{"formula": "free-standing (210)-cut slab of Pbca TiO2 (brookite) containing 3 layers of metal atoms", "case": "pristine surface, indexed using lattice parameters 9.2, 5.4 and 5.1 Å", "xc": "r2SCAN+rVV10", "remark": "not checked against measurements", "mean bond distance from surface O to its 2 nearest-neighbor cations [Å]": 1.82, "Bader partial charge averaged over surface oxygen atoms bridging 2 cations [e]": -1.03, "mean bond distance from surface O to its 3 nearest-neighbor cations [Å]": 1.96, "Bader partial charge averaged over surface oxygen atoms bridging 3 cations [e]": -1.21}